formula  symmetry  theory  remark  result  expt.
MnZn2  P6/mmm  r²SCAN  -  reflectance dip wavelength 490 nm; reflectivity at the bottom of the spectral dip 48 %  -
Rh4Ir5  I4/mmm  r²SCAN  -  E_f -0.03 eV atom⁻¹  -
Mn2Ge  I4/mmm  r²SCAN  metallic, and in good metals electrons carry most of the heat  Pugh's ductility index (B/G) 1.73; longitudinal wave velocity 4.71 km/s; shear wave velocity 2.69 km/s; mean acoustic wave velocity 2.99 km/s; Debye temperature (ΘD) 362 K; minimum phonon thermal conductivity 0.93 W/mK  -
GaUCl6  C2/m  r2SCAN+rVV10  -  in-plane conduction-band effective mass 6.7 m_0; electron DOS effective mass 10 m_0; conduction band effective density of states Nc at 300 K 8.4e+20 cm⁻³; CB1–CB2 separation within the CBM spin channel 0.01 eV; hole eff. mass 2.8 m_0; in-plane hole effective mass m*h,∥ 1.9 m_0  -
C14H18O12S2Zn  P-1  r2SCAN+rVV10  -  elastic modulus c44 9.5 GPa; elastic modulus c55 10.4 GPa; elastic modulus c66 9.1 GPa; elastic modulus c14 0.4 GPa; elastic modulus c15 -1.5 GPa; elastic modulus c16 4.8 GPa  -
Ga4Sn  I4/mmm  r²SCAN  -  absorption cross section per unit volume of a small sphere in water from 400 to 700 nm 4.6 μm²/μm³; absorption cross section per unit volume of a small sphere in water from 700 to 1350 nm 1.3 μm²/μm³  -
C12H16B2CaO6  P-1  r2SCAN+rVV10  -  elastic modulus c24 0.6 GPa; elastic modulus c25 0.8 GPa; elastic modulus c26 -1.0 GPa; elastic modulus c34 3.6 GPa; elastic modulus c35 -1.4 GPa; elastic modulus c36 0.0 GPa  -
Ba2AgAu3Ge4  P-4m2  r²SCAN  -  D(EF) with spin-orbit interaction 0.41 per eV per atom  -
SrRhSn2  Cmcm  r²SCAN  -  real part of the dielectric constant at a wavelength of 633 nm 0.32; imaginary dielectric function ε2(633 nm) 9.9  -
Mg7Zn3  P63mc  r²SCAN  -  absorption cross section per unit volume of a small sphere in water from 400 to 700 nm 7.1 μm²/μm³; absorption cross section per unit volume of a small sphere in water from 700 to 1350 nm 1.8 μm²/μm³  -
ZnGa2TeO6  C2/c  r²SCAN  -  n(Zn 3d) per atom summed over filled states 9.9; mean energy of the filled zinc 3d states measured from the valence band edge -4.84 eV; n(Ga 4s) per atom summed over filled states 0.5; mean energy of the filled gallium 4s states measured from the valence band edge -6.09 eV; n(Ga 4p) per atom summed over filled states 0.8; mean energy of the filled gallium 4p states measured from the valence band edge -3.97 eV  -
Pd5BiSe2  I4/mmm  r2SCAN+rVV10  -  K0 49 GPa  -
SnS2  I-42d  r2SCAN+rVV10  -  E_f -0.41 eV atom⁻¹  SnS2 (berndtite, P-3m1): formation enthalpy = -36.7 kcal/mol
RuIr2Zn  P4/mmm  r²SCAN  -  mean atoms-in-molecules (AIM) basin volume for Ru 12.5 Å³; mean atoms-in-molecules (AIM) basin volume for Ir 16.2 Å³; mean atoms-in-molecules (AIM) basin volume for Zn 10.4 Å³  -
Hf6VIr5  Cmmm  r²SCAN  -  atomic volume 17.3 A^3/atom  -
HfZn16  Cmcm  r²SCAN  -  n(Hf 5d) per atom summed over filled states 4.4; centroid of the occupied Hf 5d PDOS (EF = 0) -2.23 eV; n(Zn 3d) per atom summed over filled states 10; centroid of the occupied Zn 3d PDOS (EF = 0) -7.83 eV  -